DFT results

* a free-standing (110) film of 8 cation layers cut from monoclinic (P21/c) Hf0.5Zr0.5O2, Hf and Zr in alternate planes, with 1 NH3 taken up on each face per 38 Å² cell: r²SCAN+rVV10 (remark: not checked against measurements; sensitive to the arrangement of H) effective coordination number in cation layer 1 (counted from the face with the higher vacuum level) 5.7, effective coordination number in cation layer 2 (counted from the face with the higher vacuum level) 6.6, effective coordination number in cation layer 3 (counted from the face with the higher vacuum level) 6.7, effective coordination number in cation layer 4 (counted from the face with the higher vacuum level) 6.7, effective coordination number in cation layer 5 (counted from the face with the higher vacuum level) 6.7, effective coordination number in cation layer 6 (counted from the face with the higher vacuum level) 6.7
* (0001)-cut slab of B4 (wurtzite, P63mc) GaN with 6 cationic layers and vacuum on both sides, 2×2 cell, with 4 × (NH2⁻ added on the positive face and H⁺ added on the negative face) per 35 Å² cell: r²SCAN+rVV10 (remark: not checked against measurements) effective coordination number in cation layer 1 (counted from the polarization's positive face) 4.0, effective coordination number in cation layer 2 (counted from the polarization's positive face) 4.0, effective coordination number in cation layer 3 (counted from the polarization's positive face) 4.0, effective coordination number in cation layer 4 (counted from the polarization's positive face) 4.0, effective coordination number in cation layer 5 (counted from the polarization's positive face) 4.0, effective coordination number in cation layer 6 (counted from the polarization's positive face) 4.0